Simulation summary

Formula	Space group	Functional	Remark	Result
ordered Mg₀.₂Hg₀.₈Se₀.₄Te₀.₆	R3m	MACE-MPA-0 (machine-learned potential)	-	wavenumber of the lowest-lying optical phonon at the Brillouin zone centre (negative if imaginary) 18.01 cm⁻¹
Nb2WMo4	Fmm2	PET-OMAD-S (machine-learned potential)	-	wavenumber of the lowest-lying optical phonon at the Brillouin zone centre (negative if imaginary) 53.54 cm⁻¹
AlYCu2	Fm-3m	PET-OMAD-S (machine-learned potential)	-	wavenumber of the lowest-lying optical phonon at the Brillouin zone centre (negative if imaginary) 106.8 cm⁻¹
ordered In₀.₂₅Ga₀.₇₅As₀.₂₅Sb₀.₇₅	Amm2	MACE-MPA-0 (machine-learned potential)	-	wavenumber of the lowest-lying optical phonon at the Brillouin zone centre (negative if imaginary) 41.34 cm⁻¹
CrSeBr	C2/m	rVV10	-	wavenumber of the lowest-lying optical phonon at the Brillouin zone centre (negative if imaginary) 89.19 cm⁻¹
SbGaN₂	R3̄m	SevenNet-0 (machine-learned potential)	-	wavenumber of the lowest-lying optical phonon at the Brillouin zone centre (negative if imaginary) -375.3 cm⁻¹
Pb₄SnS₃Se₂	I4/mmm	MACE-MPA-0 (machine-learned potential)	-	wavenumber of the lowest-lying optical phonon at the Brillouin zone centre (negative if imaginary) -101.5 cm⁻¹
Mg3Cu2In2	R-3m	DFT (PBEsol)	-	wavenumber of the lowest-lying optical phonon at the Brillouin zone centre (negative if imaginary) 57.67 cm⁻¹
Nb₃ZnIn₂	P4/mmm	PET-MAD-S 1.6 (machine-learned potential)	-	wavenumber of the lowest-lying optical phonon at the Brillouin zone centre (negative if imaginary) 64.66 cm⁻¹
FrCu₃S₂	P3̄m1	DFT (PBEsol)	-	wavenumber of the lowest-lying optical phonon at the Brillouin zone centre (negative if imaginary) 51.26 cm⁻¹; average ε_∞ 5.345; static refractive index n(0) averaged over directions 2.312
BaMnSb	P4/nmm	SevenNet-0 (machine-learned potential)	not the ground state	wavenumber of the lowest-lying optical phonon at the Brillouin zone centre (negative if imaginary) 42.85 cm⁻¹
SrAg2Pt	Cmcm	PET-OMat-S (machine-learned potential)	-	wavenumber of the lowest-lying optical phonon at the Brillouin zone centre (negative if imaginary) 50.21 cm⁻¹
LaLuNi4Ga2	P-6m2	DFT (r2SCAN)	-	wavenumber of the lowest-lying optical phonon at the Brillouin zone centre (negative if imaginary) 51.96 cm⁻¹
ordered Zn₀.₂Hg₀.₈S₀.₄Se₀.₆	I4̄m2	SevenNet-l3i5 (machine-learned potential)	-	wavenumber of the lowest-lying optical phonon at the Brillouin zone centre (negative if imaginary) 18.05 cm⁻¹
ordered Sc₀.₆Al₀.₄N	I4̄m2	PET-MAD-S 1.6 (machine-learned potential)	-	wavenumber of the lowest-lying optical phonon at the Brillouin zone centre (negative if imaginary) 122.4 cm⁻¹
NaTi₂PbO₆	C2/c	MACE-MPA-0 (machine-learned potential)	-	wavenumber of the lowest-lying optical phonon at the Brillouin zone centre (negative if imaginary) -190.2 cm⁻¹
Ba2LaBiO6	R-3	DFT (PBEsol)	-	wavenumber of the lowest-lying optical phonon at the Brillouin zone centre (negative if imaginary) 29.63 cm⁻¹
MnFe₂Sn₃	Cmmm	PET-OMat-S (machine-learned potential)	-	wavenumber of the lowest-lying optical phonon at the Brillouin zone centre (negative if imaginary) 87.59 cm⁻¹
Hg2PoTe	P4/mmm	DFT (PBEsol)	-	wavenumber of the lowest-lying optical phonon at the Brillouin zone centre (negative if imaginary) 18.56 cm⁻¹
Fe₅Co₂Sn	I4/mmm	MACE-MPA-0 (machine-learned potential)	doubtful: it relaxed to a cell whose proportions differ from the given one's by over 8%	wavenumber of the lowest-lying optical phonon at the Brillouin zone centre (negative if imaginary) 104.8 cm⁻¹
Ta5NbC2As2	Amm2	PET-OMat-S (machine-learned potential)	-	wavenumber of the lowest-lying optical phonon at the Brillouin zone centre (negative if imaginary) 63.58 cm⁻¹
Mo₂RhAg₅	Amm2	PET-OMat-S (machine-learned potential)	-	wavenumber of the lowest-lying optical phonon at the Brillouin zone centre (negative if imaginary) -60.89 cm⁻¹
PbZnS₂	P3m1	PET-MAD-S 1.6 (machine-learned potential)	-	wavenumber of the lowest-lying optical phonon at the Brillouin zone centre (negative if imaginary) 29.64 cm⁻¹
ZrGeO4	Pmmm	rigid-ion Morse (force field)	-	wavenumber of the lowest-lying optical phonon at the Brillouin zone centre (negative if imaginary) -97.26 cm⁻¹